According to ωB97X-D3(BJ), the gas-phase oxidative addition TaHCp2 + HCl → TaH2Cp2Cl has a Hirshfeld partial charge on the Ta atom of the first reactant of 0.24 e, a length of the chlorine–hydrogen bond that reacts in the second reactant of 1.28 Å, a MBO of the reacting Cl–H bond in reactant 2 of 0.99 and a Hirshfeld (stockholder) charge of chlorine in the second reactant of -0.13 e.

According to ωB97X-D3(BJ), the gas-phase oxidative addition TaHCp2 + CH3OH → TaH2(CH3O)Cp2 has a Hirshfeld partial charge on the Ta atom of the first reactant of 0.24 e, a length of the oxygen–hydrogen bond that reacts in the second reactant of 0.96 Å, a MBO of the reacting O–H bond in reactant 2 of 0.98 and a Hirshfeld (stockholder) charge of oxygen in the second reactant of -0.26 e.